DFT results

compound & symmetry & method & formation energy [eV per atom] \\
\hline
C11H9F3RuS & P-1 & r2SCAN+rVV10 & -0.2 \\
triclinic AlMg$_2$Si$_2$ & P$\bar{1}$ & DFT (r2SCAN) & 0.0 \\